Calculated properties

| Crystal | Case | Theory | Remark | Result |
|---|---|---|---|---|
| bare Ru(0001) | H2O adsorbed on a full inhibitor layer of methanethiol (bound by MeSH → CH3S* + ½ H2; 6.3 per nm²), 1.57 nm² cell | rev-vdW-DF2//r2SCAN+rVV10 | r2SCAN+rVV10 missed its lab check on layers' densities and losses | molecular adsorption energy (negative if bound) -0.46 eV |
| bare W(110) | reaction HfCp(NMe2)3 → C11H22HfN3* + H* (by C-H scission; HfCp(NMe2)3 = (cyclopentadienyl)tris(dimethylamido)hafnium) at a full inhibitor layer of benzenethiol (bound by PhSH → C6H5S* + ½ H2; 2.0 per nm²), less one molecule per cell,, 1.48 nm² cell | optB88-vdW//r2SCAN+rVV10 | not checked against measurements | energy of the transition state with respect to the separated reactants -1.47 eV; activation barrier from the adsorbed state 0.46 eV; ΔETS, inhibited minus uninhibited surface, each at its best site 1.05 eV; ΔE_rxn (separated reactants → adsorbed products) -2.60 eV |
| hydroxylated m-HfO2(-111) (2.3 terminal OH/nm², 2.3 bridging OH/nm²) | reaction O-H* + HfCp(NMe2)3 → O-Hf(NMe2)3* + CpH (HfCp(NMe2)3 = (cyclopentadienyl)tris(dimethylamido)hafnium), supercell area of 1.31 nm² | rev-vdW-DF2//r2SCAN+rVV10 | r2SCAN+rVV10 missed its lab check on barriers; a lower path may exist | activation barrier from the adsorbed state 1.02 eV; energy of the transition state with respect to the separated reactants -0.04 eV |
| pristine Cu(100) | bis(ethylcyclopentadienyl)ruthenium adsorbed on a full inhibitor layer of butanethiol (bound by BuSH → C4H9S* + ½ H2; 5.9 per nm²), at a gas pressure of 10 Pa, in a 1.01 nm² simulation cell | transition-state theory on r2SCAN+rVV10 | not checked against measurements; crowded by its periodic images; with estimated vibrations | base-10 logarithm of the equilibrium fractional coverage of the intact adsorbate at 250 °C, without reactions -8.5 |
| disordered RuO2/Ru(0001) with 3.8 OH nm⁻², a stand-in for ruthenium's native oxide | reaction AlMe2(OiPr) → C5H12AlO* + H* (by C-H scission; AlMe2(OiPr) = isopropoxodimethylaluminium), at a gas pressure of 10 Pa, in a 1.57 nm² simulation cell | transition-state theory on r2SCAN+rVV10 | this method missed its lab check on sticking probabilities; a by-product's leaving isn't counted; a lower, reacted state exists; a structure isn't fully relaxed; one patch of a glass that a learned potential made; other bonds change too; the adsorbed molecule has a nearly broken bond; the product can fall back, so it assumes a further step that takes 1 s; the reference surface relaxed to a lower form; with estimated vibrations | common logarithm of the net per-site reaction rate in s⁻¹ at 150 °C, competition from other reactions ignored -9.9; common logarithm of the net per-site reaction rate in s⁻¹ at 250 °C, competition from other reactions ignored -5.5; common logarithm of the net per-site reaction rate in s⁻¹ at 350 °C, competition from other reactions ignored -3.2; common logarithm of the net per-site reaction rate in s⁻¹ at 450 °C, competition from other reactions ignored -2.6 |
| Si(110), with one H on each top Si atom | methoxo(methyl)bis(methylcyclopentadienyl)hafnium adsorbed, 1.25 nm² cell, gas at 10 Pa | transition-state theory on rev-vdW-DF2//r2SCAN+rVV10 | not checked against measurements | base-10 logarithm of the equilibrium fractional coverage of the intact adsorbate at 250 °C, without reactions -9.5 |
| amorphous Al2O3 with 7.2 OH/nm² | trimethylindium adsorbed on a full inhibitor layer of aniline (bound by aniline + OH* → C6H6N* + H2O; 4.5 per nm²), supercell area of 1.11 nm² | transition-state theory on rev-vdW-DF2//r2SCAN+rVV10 | not checked against measurements; one patch of a glass that a learned potential made; the slab has a lower form; with estimated vibrations | log10[k_des,mol (s⁻¹)] at 150 °C 12.9 |
| bare c-TaN(100) (distorted) | reaction Hf(NEtMe)4 → C12H31HfN4* + H* (by C-H scission, with the H going to the surface's N; Hf(NEtMe)4 = tetrakis(ethylmethylamido)hafnium), at a gas pressure of 10 Pa, in a 1.54 nm² simulation cell | transition-state theory on r2SCAN+rVV10 | this method missed its lab check on sticking probabilities; a structure isn't fully relaxed; the ideal slab's distortion is peculiar to this cell; with estimated vibrations | common logarithm of the net per-site reaction rate in s⁻¹ at 150 °C, competition from other reactions ignored 1.9; common logarithm of the net per-site reaction rate in s⁻¹ at 250 °C, competition from other reactions ignored 3.7; common logarithm of the net per-site reaction rate in s⁻¹ at 350 °C, competition from other reactions ignored 4.0; common logarithm of the net per-site reaction rate in s⁻¹ at 450 °C, competition from other reactions ignored 3.9 |
| Cu2O(100) with 5.6 bridging OH per nm² (a model of copper's native oxide), carrying the product of O-H* + Ru(dmpd)2 → O-Ru(dmpd)* + Hdmpd | reaction Ru(dmpd)* + H2 → RuH* + Hdmpd, supercell area of 1.43 nm² | rev-vdW-DF2//r2SCAN+rVV10 | not checked against measurements; a spin crossing wasn't calculated; the precursor's own reaction is doubtful; the reference surface relaxed to a lower form | energy of the transition state with respect to the separated reactants 0.06 eV |
| methyl-terminated amorphous SiO2 with residual OH (2.8 Si-CH3 and 1.4 OH per nm²), a model of SiOCH | trihydrido(trimethylamine)aluminium adsorbed on a full inhibitor layer of (dimethylamino)trimethylsilane (bound by SiMe3(NMe2) + H* → SiC3H9* + C2H7N; 0.7 per nm²), supercell area of 1.45 nm² | transition-state theory on rev-vdW-DF2//r2SCAN+rVV10 | not checked against measurements; one patch of a glass that a learned potential made; the slab may have a lower form; with estimated vibrations | Arrhenius activation energy for molecular desorption (250 °C) 0.38 eV; log10[k_des,mol (s⁻¹)] at 150 °C 11.8; log10[k_des,mol (s⁻¹)] at 250 °C 12.7 |
| clean TiSi2(001) with the C54 structure | H2 adsorbed on a full inhibitor layer of butanethiol (bound by BuSH → C4H9S* + H*; 5.1 per nm²), supercell area of 1.57 nm² | optB88-vdW//r2SCAN+rVV10 | r2SCAN+rVV10 missed its lab check on layers' densities and losses; the slab has a lower form | molecular adsorption energy (negative if bound) -0.06 eV |
| clean (100) surface of TiN | H2O adsorbed on a full inhibitor layer of butanal (bound by butanal → C4H7O* + ½ H2; 5.6 per nm²), supercell area of 1.78 nm² | RPBE//r2SCAN+rVV10 | r2SCAN+rVV10 missed its lab check on layers' densities and losses; includes a rearrangement of the surface | molecular adsorption energy (negative if bound) -0.59 eV |
| pristine Mo(110) | reaction MoO2Cl2 → MoO2Cl2* (between the inhibitors) at a full inhibitor layer of CF3C2H4SH (bound by CF3C2H4SH → C3H4SF3* + ½ H2; 5.9 per nm²), less one molecule per cell,, supercell area of 1.54 nm² | rev-vdW-DF2//r2SCAN+rVV10 | not checked against measurements; the reference layer relaxed to a lower form; the top may be a constrained point on the way into the layer | energy of the transition state with respect to the separated reactants 0.42 eV; activation barrier from the adsorbed state 0.73 eV |
| bare Si0.5Ge0.5(100) in the p(2×2) buckled-dimer reconstruction | reaction SiCl4 → SiCl3* + Cl*, at a gas pressure of 10 Pa, in a 1.22 nm² simulation cell | transition-state theory on r2SCAN+rVV10 | this method missed its lab check on sticking probabilities; a lower path may exist; one random arrangement of the alloy; the product may have a lower form; the saddle covers only part of the step | common logarithm of the net per-site reaction rate in s⁻¹ at 250 °C, competition from other reactions ignored -0.1; common logarithm of the net per-site reaction rate in s⁻¹ at 350 °C, competition from other reactions ignored 0.1; common logarithm of the net per-site reaction rate in s⁻¹ at 450 °C, competition from other reactions ignored 0.1 |
| bare Co(0001) | reaction Ru(tmm)(CO)3 → C7H5O3Ru* + H* (by C-H scission; Ru(tmm)(CO)3 = tricarbonyl(trimethylenemethane)ruthenium) at a full inhibitor layer of trimethoxy(propyl)silane (bound by Si(nPr)(OMe)3 → SiC6H15O3* + ½ H2; 1.4 per nm²), 1.47 nm² cell | r2SCAN+rVV10 | not checked against measurements; the inhibitors move aside, over an unknown barrier; the top may be a constrained point on the way into the layer | energy of the transition state with respect to the separated reactants 0.00 eV; ΔETS, inhibited minus uninhibited surface, each at its best site 2.38 eV |
| H-capped germanium (100)-(2×1) surface, one H on each atom of the dimers | reaction Ge-H* + MoCl5 → Ge-MoCl4* + HCl, supercell area of 1.28 nm² | optB88-vdW//r2SCAN+rVV10 | r2SCAN+rVV10 missed its lab check on barriers | energy of the transition state with respect to the separated reactants -0.50 eV |
| (0001) surface of β-Si3N4 bearing 6.0 Si-H bonds and 6.0 NH groups per square nanometer | reaction MoF6 → MoF5* + F* (opening one of the surface's Si-N bonds), supercell area of 1.50 nm² | optB88-vdW//r2SCAN+rVV10 | r2SCAN+rVV10 missed its lab check on barriers; includes a rearrangement of the surface; the adsorbed molecule has a nearly broken bond; the path was followed in a higher electronic state | activation barrier from the adsorbed state 2.78 eV |
| GaN(0001) with every outermost Ga atom capped, 75% by OH and 25% by H2O | reaction MoF6 → MoF5* + F*, supercell area of 1.05 nm² | r2SCAN+rVV10 | this method missed its lab check on barriers; other bonds change too; the polar slab has an unscreened field; the saddle may be that of another motion; the slab has a lower form | energy of the transition state with respect to the separated reactants -0.48 eV |
| pristine Pt(111) | reaction C2H3O2* + H2O → AcOH + OH* at a full inhibitor layer of acetic acid (bound by AcOH → C2H3O2* + ½ H2; 7.2 per nm²), at a gas pressure of 10 Pa, in a 1.67 nm² simulation cell | transition-state theory on r2SCAN+rVV10 | this method missed its lab check on layers' densities and losses; a higher saddle may lie on the way; includes a rearrangement of the surface | common logarithm of the net per-site reaction rate in s⁻¹ at 150 °C, competition from other reactions ignored -4.4; common logarithm of the net per-site reaction rate in s⁻¹ at 250 °C, competition from other reactions ignored -2.3; common logarithm of the net per-site reaction rate in s⁻¹ at 350 °C, competition from other reactions ignored -1.1; common logarithm of the net per-site reaction rate in s⁻¹ at 450 °C, competition from other reactions ignored -0.7 |
| bare W-terminated WC(0001) | reaction Hf(NMe2)4 → C8H23HfN4* + H* (by C-H scission; Hf(NMe2)4 = tetrakis(dimethylamido)hafnium) at a full inhibitor layer of aniline (bound by aniline → C6H6N* + ½ H2; 3.4 per nm²), less one molecule per cell,, supercell area of 0.88 nm² | rev-vdW-DF2//r2SCAN+rVV10 | not checked against measurements; crowded by its periodic images; the layer has a lower form | activation barrier from the adsorbed state 0.46 eV |